Computed values

## interstitial C at the Σ7 (321)[-111] symmetric tilt grain boundary in CsCl-type NiAl, with 3.26 solute atoms per square nanometre
LAK + Landauer transport results
remark: the same calculation in r2SCAN missed its lab check on pure metals' clean boundaries; may not be converged
RA_doped − RA_clean: 0.082 fΩ m²
specific resistance: 0.872 fΩ m²
mean probability of electron backscattering at the interface: 47.6 %
Landauer conductance divided by cross-sectional area: 0.5461 ×10¹⁵ S/m²

## the reaction TiCl2* → TiCl* + Cl* on Al-terminated γ-TiAl(110)
optB88-vdW//rev-vdW-DF2 results
remark: the same calculation in rev-vdW-DF2 missed its lab check
activation energy from the adsorbed reactant: 0.87 eV

## solid Al(C17H32N3)(Me)2 (C17H32N3 has SMILES CCN(CC)C(=NC1CCCCC1)[N-]C1CCCCC1), crystalline molecular solid, C2/c symmetry, primitive-cell Z = 2
r²SCAN+rVV10//rev-vdW-DF2 results
remark: the same calculation in rev-vdW-DF2 missed its lab check on differences between like compounds; melting and decomposition are ignored
log10 of the vapor pressure in Pa at 25 °C: -6.9
log10 of the vapor pressure in Pa at 150 °C: 0.3
log10 of the vapor pressure in Pa at 200 °C: 2.1
log10 of the vapor pressure in Pa at 250 °C: 3.6
T_subl at p_sat = 1 Torr: 473 K

## diamond-cubic Ge (Fd-3m), In on Ge's site
r²SCAN results
Bader charge of the In atom in charge state 0: 0.42 e
Bader charge of the In atom in charge state -1: 0.41 e

## zinc at the coincidence-lattice interface of ruthenium (0001) with the titanium-terminated (111) face of TiN, 1.01 nm² of interface per solute atom, surface cell ratio 16:13, relative rotation 13.9°, residual TiN strain 0.3% / 0.3%
GGA-PBEsol results
remark: not checked against measurements; an idealized interface, with no sites tried inside the TiN
ΔE_seg for the most stable segregation site, bulk Ru substitutional reference (negative = attractive): -0.61 eV

## Ru2Al3 (I4/mmm), Os2Al3-type structure, in tension along [001], other stresses relaxed
r²SCAN results
bond distance r_Ru–Al (bond with the largest elongation, ε_tensile = 12.5%): 3.468 angstrom
bond distance r_Ru–Al (bond with the largest elongation, ε_tensile = 15%): 3.610 angstrom
bond distance r_Ru–Al (bond with the largest elongation, ε_tensile = 16.2%): 3.689 angstrom
bond distance r_Ru–Al (bond with the largest elongation, ε_tensile = 17.5%): 3.780 angstrom
bond distance r_Ru–Al (bond with the largest elongation, ε_tensile = 20%): 3.973 angstrom

## c-Si, carbon at an interstitial site (C(i)), charge +1, spin 1/2, about C2v symmetry, nucleus: Si with 4 Si at 2.29 to 2.36 Å, 3.39 Å from the atom with the most spin, mean of 2 alike
HSE results
remark: the isotropic part lacks core polarization
²⁹Si Fermi contact term: -32.8 MHz
axial component b of the ²⁹Si hyperfine tensor (A∥ = a + 2b): -6.05 MHz

## crystalline SiO2 in the α-cristobalite form, (101) face, with 4.9 F atoms/nm², ligand transfer F* + SiHCl(CH3)2 → Cl* + SiHF(CH3)2, which hands Cl to a top Si atom (originally bonded to 3 O and 1 F), A = 1.63 nm² per surface cell
transition-state theory on HSE06-D3(BJ)//r²SCAN+rVV10 results
remark: r2SCAN+rVV10 missed its lab check on barriers
log10 of the rate in s⁻¹ at which a free site reacts over the barrier with the gas at 1 Torr, 150 °C: -17.8
log10 of the rate in s⁻¹ at which a free site reacts over the barrier with the gas at 1 Torr, 250 °C: -14.2
log10 of the rate in s⁻¹ at which a free site reacts over the barrier with the gas at 1 Torr, 350 °C: -11.8
base-10 logarithm of the forward rate constant in s⁻¹ at 150 °C, with the adsorbed state as the initial state: -11.1
base-10 logarithm of the forward rate constant in s⁻¹ at 250 °C, with the adsorbed state as the initial state: -6.7
base-10 logarithm of the forward rate constant in s⁻¹ at 350 °C, with the adsorbed state as the initial state: -3.8

## O2(ads) → 2 O(ads) on Ir(111) with 5.8 preadsorbed O atoms per nm², lateral cell area: 1.03 nm²
rev-vdW-DF2 results
TS bond distance of the cleaving O–O bond: 1.63 angstrom
modulus of the imaginary harmonic frequency of the transition structure on a rigid slab: 374 1/cm
total net Bader charge of the adsorbed species in the TS geometry: -0.86 e
zero-point vibrational energy correction to the forward reaction barrier: -0.04 eV

## nitrided SiO2 on (001) silicon, Si atom (bonded to 1 O at 1.63 Å, 1 F at 1.64 Å and 2 Si at 2.33 to 2.34 Å; bonded to the added F; 1.3 Å into the Si from the interface) at a regular Si-Si bond with added 2 F (charge 0; 1.3 Å into the Si from the interface) in a stack
r²SCAN ΔSCF on HSE06 geometries results
remark: atoms' shifts narrowly missed their lab check; one small model of the interface; the frozen core made Si's shifts 12% too large in test molecules
Si 2p core-level shift relative to the mean binding energy inside defect-free Si: 2.16 eV

## the gas-phase reaction SiCl(CH3)3 + Si(OH)(OSiH3)3 → Si(OH)(CH3)3 + SiCl(OSiH3)3, second reactant: a molecular model of a lone silanol; surface modeled: silica
PBE0-D3(BJ)//ωB97X-D3(BJ) results
remark: not checked against measurements; a lower saddle may exist
enthalpy of the singlet transition state relative to the separated reactants at 298 K: 94.2 kJ/mol

## alpha-AlF3 (R-3c, no. 167), nitrogen at an interstitial site (N(i))
DD-RSH-CAM results
remark: a lower state may be missing; the guest may have taken a host atom's site; a further charge may be stable; the carriers may be the host's own; a charge may not be stable; this method missed its lab check
highest stable charge state: 3 e

## cubic diamond (C), carbon interstitial (C(i)), charge +1, spin 1/2, about D2 symmetry, nucleus: C with 4 C at 1.51 to 1.55 Å, 2.19 Å from the atom with the most spin, mean of 4 alike
DD-PBE0 on HSE06 geometries results
A_iso(¹³C): 9.96 MHz
anisotropic ¹³C HFC A_aniso (A∥ = A_iso + 2A_aniso): 0.88 MHz
local spin population from Voronoi analysis: 0.004 electrons

## pristine Rh(111), surface Rh atom (bonded to 9 Rh, and to C of the adsorbate; 0.1 Å above the adsorbate-free surface's top heavy atom; one of 2 alike) beside intact adsorbed CF2, coverage = 1.01/nm2
r²SCAN+rVV10 results
length of the shortest rhodium–rhodium bond: 2.67 angstrom
longest Rh–Rh bond length: 2.76 angstrom
surface–adsorbate Rh–C bond length: 2.01 angstrom

## (320)-oriented Cu surface (Fm-3m, no. 225), stepped surface with (110) terraces, unreconstructed
GGA-PBEsol results
remark: not checked against measurements
electron work function: 4.44 eV
measured: Cu (Fm-3m): work function = 4.59 eV

## an interstitial O2 molecule in amorphous In-Zn oxide (In:Zn = 5:1), at a site beside a void where it rests at charge 0 as a triplet O2 molecule, with O bonded to no metal, and O bonded to no metal
HSE results
remark: a learned potential made the glass; not checked against measurements, and a related check on crystals missed; one site in one model
E_CBM - E(0/−): 0.03 eV

## fcc Al, vacancy-mediated manganese diffusion on the aluminum sublattice, path: the lowest for long-range travel
RPBE results
activation energy for migration: 1.13 eV

## gaseous AlH2(hmds), name: (bis(trimethylsilyl)amido)dihydridoaluminium
ωB97M-V//ωB97X-D3(BJ) results
Al 3p character of the added electron's orbital in the geometry-optimised anion: 68 %
Al 3s character of the added electron's orbital in the geometry-optimised anion: 14 %
H 1s character of the added electron's orbital in the geometry-optimised anion: 8 %
N 2p character of the added electron's orbital in the geometry-optimised anion: 4 %
RMS radius of the excess-electron orbital in the relaxed anion: 2.2 angstrom

## non-crystalline InGaZnO4 formed by cooling at 3 kelvin per picosecond, Zn atom (neighbours O at 1.95, 1.95, 1.96 and 2.00 Å; nearest metal In at 3.00 Å; 4.76 Å from the defect) at an O vacancy (charge +1; the missing O was bonded to 2 Ga and 1 Zn; nearest metals Ga at 1.8 Å, Zn at 2.0 Å, Ga at 2.6 Å, Ga at 3.0 Å and Zn at 3.5 Å)
LAK on r²SCAN geometries results
remark: not checked against measurements; a learned potential made the glass; the isotropic part lacks core polarization; this form is never the stable one in HSE06
⁶⁷Zn isotropic hf coupling: 11.8 MHz
⁶⁷Zn hyperfine tensor eigenvalue closest to zero: 10.7 MHz
⁶⁷Zn hyperfine principal value (intermediate in magnitude): 11.1 MHz
zinc-67 principal hyperfine parameter A of largest magnitude: 13.8 MHz

## monoclinic (P21/c) HfO2 with Yb on 12.5% of the cation sites and compensating vacancies on 3.12% of the O sites, stress-free, one quasi-random Hf28Yb4O62 cell
HSE06 on r²SCAN+rVV10 geometries results
remark: not checked against measurements; 4f levels left out
highest occupied level relative to that of the polar Pca2_1 phase, aligned at the anions: -0.02 eV
conduction-band-minimum shift from the polar Pca21 phase's value, anion-aligned: -0.23 eV

## dissociation of adsorbed CH3C(CH)OH into adsorbed CH3C(CH)O and H on the Al/Rh-terminated RhAl(110) surface
optB88-vdW//rev-vdW-DF2 results
remark: the same calculation in rev-vdW-DF2 missed its lab check
activation energy from the adsorbed reactant: 0.37 eV

## amorphous In-Ga-Zn oxide (In:Ga:Zn = 5:1:3), 12 O atoms (those within 4 Å of the defect) at an O vacancy (charge +2; the missing O was bonded to 3 In; nearest metals In at 2.3 Å, In at 2.6 Å, In at 2.6 Å, Zn at 2.9 Å and In at 2.9 Å)
r²SCAN results
remark: not checked against measurements; a learned potential made the glass; without the cell's charged background, about 0.2 eV higher per unit of positive charge
mean O 1s binding energy shift in the initial-state approximation, relative to the same atoms without the defect: 0.25 eV

## a shorted capacitor of tetragonal (P4mm) BaTiO3 (001) between TiC(001) electrodes, 16 cation planes thick, ending in TiO2 below and BaO above, rock-salt TiC strained to fit the film, abrupt single-domain model, at the bottom electrode
TASK on r²SCAN+rVV10 geometries results
remark: the same calculation in r2SCAN+rVV10 missed its lab check; the electrode is strained by up to 8.2%; sensitive to the k-mesh; carriers spilled into the film in r2SCAN+rVV10, so barriers and fields reflect a pinned band edge, not the interface; includes any change in the interface's bonding
Φn(P away from electrode) − Φn(P toward electrode): 0.97 eV

## SiMe3Cl adsorbed on fluorinated monoclinic HfO2(001), with 7.6 bridging F per nm², coverage 0.95 per nm², intact
RPA+rSE@PBEsol//r²SCAN+rVV10 results
remark: not checked against measurements; one of several forms of this termination; the surface is metastable, as it has a lower form; at best metastable, as a reacted form is lower in r2SCAN+rVV10
adsorption energy (negative if bound): -0.81 eV